DFT results

When an O atom (bonded to 1 In, 1 Ga and 2 Zn; to 1 In, 1 Ga and 1 Zn without the defect; 3.92 Å from the defect) at an O vacancy (charge 0; the missing O was bonded to 4 In; nearest metals In at 1.7 Å, In at 1.9 Å, In at 2.1 Å, In at 2.6 Å and Zn at 3.2 Å) in non-crystalline In–Ga–Zn oxide with [In]:[Ga]:[Zn] = 5:1:3 is calculated with LAK on r²SCAN geometries (remark: such values missed their lab check; a learned potential made the glass; it may ionize in a larger cell; the sign means little, as η is near 1), the C_Q(¹⁷O) is -3.22 MHz.